## P21/c Hf₀.₅Zr₀.₅O₂ co-doped with 3.12% La on the cation sublattice and 1.56% F on the anion sublattice, fully relaxed, single Zr₁₆Hf₁₅LaO₆₃F SQS
DFT (LDA) results
remark: not checked against measurements
mean optical dielectric constant: 5.11

## tetragonal P42/nmc ZrO₂ with In substituting 6.25% of the cation sites and charge-compensating vacancies on 1.56% of the O sites, on a (111) polar-phase template at 0% epitaxial strain, in its own energetically favored orientation, one Zr₃₀In₂O₆₃ quasirandom configuration
DFT-PBEsol results
remark: not checked against measurements
shortest edge length of the pseudo-cubic unit cell: 5.077 Å
middle pseudocubic lattice parameter: 5.082 Å
longest pseudocubic lattice parameter: 5.189 Å

## dissociative (e,2e) ionization of gas-phase InCl₂(PH₃) to PH₃⁺ and neutral InCl₂
PBE0-D3(BJ)//ωB97X-D3(BJ) results
remark: not checked against measurements
thermochemical threshold E_th(0 K): 10.20 eV

## gaseous AlCl2(OEt), name: dichloro(ethoxo)aluminium
ωB97M-V without VV10//ωB97X-D3(BJ) results
remark: not checked against measurements
α_iso (static, electronic): 11.7 Å³

## the gas-phase ion-pair formation e⁻ + Mo(C6H6)(CO)2 → Mo(C6H6)(CO)⁻ + CO⁺ + e⁻
B2GP-PLYP-D3(BJ)//ωB97X-D3(BJ) results
remark: not checked against measurements
thermochemical threshold E_th(0 K): 15.39 eV

## Al(CH3CH(CH2)CH3)2(CH3O) adsorbed on Al-terminated Al3Ta(110)
rev-vdW-DF2 results
remark: a bond is so stretched that an adsorbate may be little more than its pieces; some starts fell apart, so it may be short-lived
ΔE_ZPE,ads: -0.01 eV
q_Bader(ads): -1.02 e
adsorbate-induced work function change, one adsorbate per 1.86 nm²: -0.37 eV
highest harmonic wavenumber of the adsorbate: 3015 cm-1

## reaction OH* → H* + O* on Si-terminated tetragonal MoSi2(112) precovered with 14.5 O per nm², lateral cell area: 1.24 nm²
r2SCAN+rVV10//rev-vdW-DF2 results
remark: not checked against measurements; the surface itself rearranges; the layer rearranges into a lower form than its reference; the layer has a lower arrangement that the search missed; may include a further rebuilding of the surface
reaction energy E_rxn, non-interacting separate adsorbates: -0.36 eV

## gaseous BCl(NEt2), name: chloro(diethylamido)boron
binary-encounter-Bethe (BEB) theory on Hartree-Fock orbitals with an ωB97M-V threshold results
remark: not checked against measurements
total EI cross section (50 eV): 16.2 Å²
total EI cross section (70 eV): 17.3 Å²
total EI cross section (100 eV): 16.8 Å²
total EI cross section (200 eV): 13.3 Å²
total EI cross section (500 eV): 7.78 Å²
total EI cross section (1000 eV): 4.71 Å²

## amorphous SiO2 with 4.1 OH per nm², reaction O-H* + O-AlMe2* → (O)2AlMe* + CH4 (later ligand exchange; following O-H* + AlMe3 → O-AlMe2* + CH4; the grafted Al is bonded to one O and one OH of the surface), 1.45 nm² cell
r2SCAN+rVV10 results
remark: one patch of a glass that a learned potential made
TS distance between the H and C atoms that become bonded: 1.69 Å
transition-state interatomic distance of the O–H bond broken in the reaction: 1.06 Å
transition-state interatomic distance of the Al–C bond broken in the reaction: 2.06 Å
lower bound on the imaginary frequency of the transition state: 288 cm-1

## interstitial H in amorphous In-Ga-Zn oxide (In:Ga:Zn = 1:3:6), mean over sites
DD-PBE0 results
remark: a learned potential made the glass; not checked against measurements; only 16 of 32 sites gave a value; a larger cell would probably lower r2SCAN's barrier at some sites
lowest E_b, metal-bound H → OH, single hop, charge -1: 1.31 eV

## gaseous AlH2Br, name: bromodihydridoaluminium
ωB97M-V without VV10//ωB97X-D3(BJ) results
remark: not checked against measurements
α_iso (static, electronic): 7.46 Å³

## bulk rock-salt VN, stress-free
r2SCAN+rVV10 results
remark: not checked against measurements
lattice constant a: 4.097 Å

## AlN(0001), with NH2 on three in four of the top Al atoms and NH3 on the rest, reaction N-H* + Hf(MeCp)2Me2 → N-Hf(MeCp)2Me* + CH4 (with that N pulled off the surface in the product's settled form, so that the unit has no bond to the surface; Hf(MeCp)2Me2 = dimethylbis(methylcyclopentadienyl)hafnium), 1.00 nm² cell, gas at 10 Pa
transition-state theory on ωB97M-V//r2SCAN+rVV10 results
remark: r2SCAN+rVV10 missed its lab check on sticking probabilities; the polar slab has an unscreened field; the saddle covers only part of the step
k_B T² d ln k/dT for the reaction from the adsorbed state at 250 °C: 2.25 eV
common logarithm of the forward reaction rate coefficient (per second, from the adsorbed state) at 250 °C: -10.2
decadic logarithm of the reaction probability per incident molecule at 250 °C: -20.6

## Cl dissociation step SiCl₃OC(CH₃)(CHC(CH₃)(O))(ad) → SiCl₂OC(CH₃)(CHC(CH₃)(O))(ad) + Cl(ad) on the Si-terminated RhSi(011) slab (MnP-type bulk cell with b < a < c)
RPBE//rev-vdW-DF2 results
apparent activation energy relative to the gas-phase reactant: 0.66 eV

## non-crystalline silicon oxycarbide containing 9 atom % C but no H (simulation cell Si₄₂C₁₀O₆₄), one CH4 molecule
rev-vdW-DF2 on r2SCAN+rVV10 geometries results
remark: not checked against measurements; the glass is a bond-switching model
5-cell median of the bottleneck energy on the easiest permeation path through the glass, relative to the permeant in vacuum: 1.36 eV
median of E_TS − E_min for diffusion over 5 cells (TS: highest point of the easiest path through the glass, min: lowest-energy site): 1.73 eV

## clean W(110) surface, surface W atom (bonded to 10 W, and to Cl of the adsorbate; level with the adsorbate-free surface's top heavy atom) beside intact adsorbed MoO2Cl2, surface concentration Γ = 0.88 nm⁻²
PBEsol ΔSCF on r2SCAN+rVV10 geometries results
remark: its lab check passed, but had no case like this; partly dissociated, with a bond stretched by over 18%; at best metastable, as a reacted form is lower
W 4f7/2 BE (vs. E_F, one-point calibration to experiment): 31.29 eV
XPS chemical shift of W 4f7/2 from the substrate component: -0.10 eV

## SiHClBr⁻(g) → SiHCl⁻(g) + Br(g)
ωB97M-V//ωB97X-D3(BJ) results
remark: not checked against measurements
0 K dissociation energy: 3.97 eV

## Pca2₁ Hf₀.₅Zr₀.₅O₂ with 9.38% Ge on the cation sites, unstressed, one Zr₁₅Hf₁₄Ge₃O₆₄ SQS, uniform polarization inversion, polar → tetragonal → reversed polar
r2SCAN+rVV10 results
remark: not checked against measurements
energy barrier for polarization reversal: 22.8 meV per formula unit
relative energy of the reversed state (initial state = 0, dopants not redistributed): 18.4 meV per formula unit
c-axis spontaneous polarization, half the polarization change on switching: 39.8 μC/cm²

## YZnGe [P63/mmc], r2SCAN structure
PBEsol + Boltzmann transport with a constant mean free path results
remark: the same calculation in r2SCAN missed its lab check; the mean Hall coefficient's sign depends on the scattering that is assumed
initial slope dρ_H/dB of the ordinary Hall resistivity for B ∥ a at 295 K (negative if electron-like): -5.30 ×10⁻¹⁰ m³/C
ordinary weak-field Hall coefficient at 295 K with the field along the c axis (negative for electron-like carriers): -2.52 ×10⁻¹⁰ m³/C
295 K ordinary Hall coeff. (low field, avg. over directions, − for electrons, + for holes): -4.38 ×10⁻¹⁰ m³/C

## substitutional Cu at a site 2.3 Å below the Pd(111) surface
rev-vdW-DF2 results
remark: this method missed its lab check on pure metals
E_f(Cu_Pd) with respect to solid Cu and Pd: -0.29 eV
E_seg (vs. equivalent site 4.5 Å deep, negative when this site is preferred): -0.04 eV

## an O vacancy near the interface of orthorhombic Hf0.5Zr0.5O2(100) on amorphous SiO2, 1.8 Å into the orthorhombic Hf0.5Zr0.5O2 from interface 1, total charge 0, reaction: the O vacancy + H2 → 2 H on its cations
r2SCAN+rVV10 + transition-state theory with a kT/h prefactor results
remark: one path at one site in one model; not checked against measurements
lg(k_f/s⁻¹), ZPE-corrected, at 125 °C: 8.0
lg(k_f/s⁻¹), ZPE-corrected, at 400 °C: 10.2
decadic logarithm of the ZPVE-corrected rate constant of the reverse reaction in s⁻¹ at 125 °C: -6.2
decadic logarithm of the ZPVE-corrected rate constant of the reverse reaction in s⁻¹ at 400 °C: 1.8

## the gas-phase dissociation MgCp(SH) → MgCp + SH
B2GP-PLYP-D3(BJ)//ωB97X-D3(BJ) results
remark: not checked against measurements
ΔE_diss(0 K): 3.59 eV

## F interstitial in amorphous In-Ga-Zn-O (In:Ga:Zn = 2:2:1), site of a threefold-coordinated fluoride anion at charge -1, F–In distances of 2.19, 2.25 and 2.56 Å, Fermi energy at the conduction band edge, with respect to ½F₂
DFT (r2SCAN) results
remark: a learned potential made the glass; not checked against measurements; one site in one model; includes a lasting rearrangement of the glass
E^f (q = -1): -3.36 eV

## BuPO3H2 adsorbed on bare Mo(110), coverage 0.65 per nm², intact
rev-vdW-DF2 results
length of the shortest adsorbate-to-surface O-Mo bond: 2.25 Å